First-principles data

Formula, Space group, Method, Rigidity modulus [GPa], Young's modulus [GPa]
Tc₂MoZn₂N₆, #8, r2SCAN, 90.7, 240
GaIrMn₆, #225, r2SCAN, 65, 147